| formula | case | theory | result |
|---|---|---|---|
| gaseous Hacnac | name: 4-methylamino-3-penten-2-one | ωB97X-D3(BJ) | least positive CH₃ fragment charge (Hirshfeld) 0.04 e; highest q_Hirshfeld among the CH₃ groups 0.11 e; lowest Hirshfeld charge on any C atom not bonded to H 0.07 e; most positive Hirshfeld partial charge on any carbon atom not bound to hydrogen 0.12 e; Hirshfeld partial charge on the NH unit 0.00 e; Hirshfeld partial charge on the CH unit -0.12 e |
| gaseous AcOMe | name: methyl acetate | ωB97X-D3(BJ) | least positive CH₃ fragment charge (Hirshfeld) 0.08 e; highest q_Hirshfeld among the CH₃ groups 0.14 e; least positive Hirshfeld partial charge among the oxygen atoms -0.28 e; most positive oxygen Hirshfeld atomic charge -0.14 e; Hirshfeld charge of the C atom with no attached H 0.19 e |
| gaseous tBu-amd⁻ | singlet, anion of: the neutral radical of the N,N'-di-tert-butylacetamidinato ligand | ωB97X-D3(BJ) | least positive CH₃ fragment charge (Hirshfeld) -0.06 e; highest q_Hirshfeld among the CH₃ groups -0.05 e; lowest Hirshfeld charge on any C atom not bonded to H -0.04 e; most positive Hirshfeld partial charge on any carbon atom not bound to hydrogen 0.04 e; least positive Hirshfeld partial charge among the nitrogen atoms -0.32 e; most positive nitrogen Hirshfeld atomic charge -0.29 e |
| gaseous Si2H5(NiPr2) | name: (diisopropylamino)disilane | ωB97X-D3(BJ) | least positive CH₃ fragment charge (Hirshfeld) 0.01 e; highest q_Hirshfeld among the CH₃ groups 0.02 e; least positive CH fragment charge (Hirshfeld) 0.06 e; highest q_Hirshfeld among the CH groups 0.07 e; Hirshfeld atomic charge of N -0.24 e; Hirshfeld partial charge on the SiH₂ unit 0.10 e |
| gaseous tBuOH⁺ | doublet, cation of: tert-butanol | ωB97X-D3(BJ) | least positive CH₃ fragment charge (Hirshfeld) 0.17 e; highest q_Hirshfeld among the CH₃ groups 0.32 e; Hirshfeld charge of the C atom with no attached H 0.14 e; Hirshfeld partial charge on the OH unit 0.20 e; min. Hirshfeld spin on one CH₃ group 0.06; highest CH₃ group spin population (Hirshfeld) 0.41 |
| gaseous NEtMe2 | name: ethyldimethylamine | ωB97X-D3(BJ) | least positive CH₃ fragment charge (Hirshfeld) 0.01 e; highest q_Hirshfeld among the CH₃ groups 0.05 e; Hirshfeld partial charge on the CH₂ unit 0.04 e; Hirshfeld atomic charge of N -0.16 e |
| gaseous NHtBu | name: tert-butylaminyl radical | ωB97X-D3(BJ) | least positive CH₃ fragment charge (Hirshfeld) 0.01 e; highest q_Hirshfeld among the CH₃ groups 0.03 e; Hirshfeld charge of the C atom with no attached H 0.02 e; Hirshfeld partial charge on the NH unit -0.08 e; min. Hirshfeld spin on one CH₃ group 0.00; highest CH₃ group spin population (Hirshfeld) 0.05 |
| gaseous HNEtMe⁺ | doublet, cation of: ethylmethylamine | ωB97X-D3(BJ) | least positive CH₃ fragment charge (Hirshfeld) 0.13 e; highest q_Hirshfeld among the CH₃ groups 0.33 e; Hirshfeld partial charge on the CH₂ unit 0.23 e; Hirshfeld partial charge on the NH unit 0.31 e; min. Hirshfeld spin on one CH₃ group 0.01; highest CH₃ group spin population (Hirshfeld) 0.14 |
| gaseous C5Me5H | name: pentamethylcyclopentadiene | ωB97X-D3(BJ) | least positive CH₃ fragment charge (Hirshfeld) 0.01 e; highest q_Hirshfeld among the CH₃ groups 0.02 e; Hirshfeld charge on each C atom that bears no H -0.03 e; Hirshfeld partial charge on the CH unit 0.01 e |
| gaseous iPrOH⁺ | doublet, cation of: isopropanol | ωB97X-D3(BJ) | least positive CH₃ fragment charge (Hirshfeld) 0.19 e; highest q_Hirshfeld among the CH₃ groups 0.34 e; Hirshfeld partial charge on the CH unit 0.24 e; Hirshfeld partial charge on the OH unit 0.24 e; min. Hirshfeld spin on one CH₃ group 0.06; highest CH₃ group spin population (Hirshfeld) 0.39 |
| gaseous tBuNH2 | name: tert-butylamine | ωB97X-D3(BJ) | least positive CH₃ fragment charge (Hirshfeld) -0.01 e; highest q_Hirshfeld among the CH₃ groups 0.01 e; Hirshfeld charge of the C atom with no attached H 0.02 e; Hirshfeld partial charge on the NH₂ unit -0.05 e |
| gaseous dmamp⁻ | singlet, anion of: 1-dimethylamino-2-methyl-2-propoxyl radical | ωB97X-D3(BJ) | least positive CH₃ fragment charge (Hirshfeld) -0.11 e; highest q_Hirshfeld among the CH₃ groups -0.01 e; Hirshfeld atomic charge of N -0.18 e; Hirshfeld partial charge on the CH₂ unit -0.01 e; Hirshfeld charge of the C atom with no attached H -0.04 e; Hirshfeld atomic charge of O -0.51 e |
| gaseous HtBu-amd⁺ | doublet, cation of: N,N'-di-tert-butylacetamidine | ωB97X-D3(BJ) | least positive CH₃ fragment charge (Hirshfeld) 0.07 e; highest q_Hirshfeld among the CH₃ groups 0.18 e; lowest Hirshfeld charge on any C atom not bonded to H 0.05 e; most positive Hirshfeld partial charge on any carbon atom not bound to hydrogen 0.18 e; Hirshfeld charge of the N atom with no attached H -0.03 e; Hirshfeld partial charge on the NH unit 0.12 e |
| gaseous Hdmap⁺ | doublet, cation of: 1-dimethylamino-2-propanol | ωB97X-D3(BJ) | least positive CH₃ fragment charge (Hirshfeld) 0.09 e; highest q_Hirshfeld among the CH₃ groups 0.28 e; Hirshfeld partial charge on the CH unit 0.10 e; Hirshfeld partial charge on the OH unit -0.02 e; Hirshfeld partial charge on the CH₂ unit 0.18 e; Hirshfeld atomic charge of N 0.10 e |
| gaseous HiPr-amd | name: N,N'-diisopropylacetamidine | ωB97X-D3(BJ) | least positive CH₃ fragment charge (Hirshfeld) 0.00 e; highest q_Hirshfeld among the CH₃ groups 0.05 e; Hirshfeld charge of the C atom with no attached H 0.10 e; Hirshfeld charge of the N atom with no attached H -0.23 e; least positive CH fragment charge (Hirshfeld) 0.03 e; highest q_Hirshfeld among the CH groups 0.06 e |
| gaseous thd⁻ | singlet, anion of: the neutral radical of the 2,2,6,6-tetramethyl-3,5-heptanedionato ligand | ωB97X-D3(BJ) | least positive CH₃ fragment charge (Hirshfeld) -0.04 e; highest q_Hirshfeld among the CH₃ groups -0.02 e; lowest Hirshfeld charge on any C atom not bonded to H -0.08 e; most positive Hirshfeld partial charge on any carbon atom not bound to hydrogen 0.07 e; least positive Hirshfeld partial charge among the oxygen atoms -0.34 e; most positive oxygen Hirshfeld atomic charge -0.32 e |
| gaseous Hdmamp | name: 1-dimethylamino-2-methyl-2-propanol | ωB97X-D3(BJ) | least positive CH₃ fragment charge (Hirshfeld) 0.00 e; highest q_Hirshfeld among the CH₃ groups 0.06 e; Hirshfeld atomic charge of N -0.15 e; Hirshfeld partial charge on the CH₂ unit 0.06 e; Hirshfeld charge of the C atom with no attached H 0.05 e; Hirshfeld partial charge on the OH unit -0.11 e |
| gaseous (SiMe2OMe)2O | name: 1,3-dimethoxytetramethyldisiloxane | ωB97X-D3(BJ) | least positive CH₃ fragment charge (Hirshfeld) -0.08 e; highest q_Hirshfeld among the CH₃ groups 0.12 e; least positive Hirshfeld partial charge among the oxygen atoms -0.36 e; most positive oxygen Hirshfeld atomic charge -0.28 e; Hirshfeld net atomic charge on each silicon 0.49 e |